Calculated properties

At the r²SCAN+rVV10 level, Ge2ZnO2Br2 (P-1) (remark: doubtful) shows a hole conductivity effective mass (directional harmonic mean) of 1.111 m0. According to DSH, substitutional Ge on the N site (Ge$_\text{N}$) in CMgN$_{2}$ (R-3m) (substitution level 1/32) (remark: doubtful) has a calculated maximum bandgap in the neighbourhood of the Fermi energy of 2.363 eV.